First-principles data

We ran PBE0 on Ca on Al's site next to N on O's site in α-Al2O3 (R-3c) and found that its transition level above valence band (0/-1) is 2.67 eV and its transition level above valence band (-1/-2) is 4.56 eV. When the Sn(Ga)–F(i) complex in ZnGaInO4 (P2/m) (compositionally ordered alloy) is calculated with PBE0, the transition level above valence band (+1/0) is 0.98 eV. We ran r²SCAN+rVV10 with HSE06 band edges on Sb(Te) in Ag5CsTe3 (P4_2/mnm) (on the 8i (0.18, 0.61, 0) site) and found that its transition level above valence band (0/-1) is 0.02 eV and its transition level below conduction band (0/-1) is 0.50 eV. When O vacancy in AgCuO2 (C2/m) is calculated with HSE06, the transition level above valence band (0/-1) is 0.36 eV and the transition level below conduction band (0/-1) is 0.53 eV.